Calculated properties

- Cu2CdGeS4(100) slab (space group I-42m), 8.2 Å thick layer: hybrid DFT (HSE06) IP 6.37 eV
- LaTeO4F(110) slab (space group C2/m), 11.8 Å thick layer: DFT (r2SCAN) IP 9.01 eV
- CaMgP2Se6 (space group R3), sheet, 4 monolayers: r2SCAN+D3(BJ) IP 6.49 eV
- Na3Sr3Sb2Bi, (10-10) film, film thickness ~14 Å, plane indexed on the ordered lattice: DFT (r2SCAN) IP 2.89 eV
- Li2Ba2PSb(11-20) slab (space group P-6m2), 9.4 Å thick layer: r2SCAN+D4 IP 3.00 eV
- Cd4HgS4Se(11-20) slab (space group R3m), 4.2 Å thick layer: DFT (r2SCAN) IP 6.04 eV
- ZrSnO4(010) slab (space group C2/c), 10.6 Å thick layer: DFT (PBEsol) IP 7.76 eV
- GaAl2As3(11-20) slab (space group P3m1), 8.0 Å thick layer: DFT (PBEsol) IP 5.27 eV
- Hg2ZnS3(010) slab (space group Cmc21), 10.5 Å thick layer: HSEsol IP 6.27 eV
- Li2ZnSiS4(100) slab (space group I-4), 5.5 Å thick layer: r2SCAN+D4 IP 6.04 eV
- NaMg2AlS4(100) slab (space group I-42m), 6.0 Å thick layer: hybrid DFT (HSE06) IP 6.37 eV
- LiAgSO4 (space group I-4), (100) surface, 12.7 Å film: hybrid DFT (HSE06) IP 7.96 eV
- rock-salt SnTe(11-20) slab (space group Fm-3m), 8.9 Å thick layer: DFT (r2SCAN) IP 4.48 eV
- Mo2S2SeTe, sheet: hybrid DFT (HSE06) (remark: doubtful) IP 5.46 eV
- InGa3Al2N6(100) slab (space group C2), 9.6 Å thick layer: HISS+SOC IP 6.91 eV
- HNiOCl(010) slab (space group R3m), 6.5 Å thick layer: DFT (PBEsol) IP 5.96 eV
- BaSiF6 (space group Fm-3m), (110) surface, 12.1 Å film: r2SCAN+D4 IP 7.85 eV
- In2GaPSb2 (space group I-4m2), (100) surface, 8.7 Å film: DFT (PBEsol) IP 4.58 eV
- MgPbSnS3(11-20) slab (space group P3m1), 4.0 Å thick layer: HISS IP 5.79 eV
- PuOBr(100) slab (space group P4/nmm), 4.0 Å thick layer: DFT (r2SCAN) IP 4.21 eV
- Lu2Pt (space group Pnma), (010) surface, 4.6 Å film: r2SCAN+SOC IP 2.88 eV
- TeSO4(100) slab (space group Ima2), 9.9 Å thick layer: hybrid DFT (HSE06) IP 7.09 eV
- CdHgSSe (space group P3m1), (11-20) surface, 8.5 Å film: DFT (PBEsol) IP 5.75 eV
- NaPbIrH6 (space group F-43m), (110) surface, 7.8 Å film: optB88-vdW IP 4.93 eV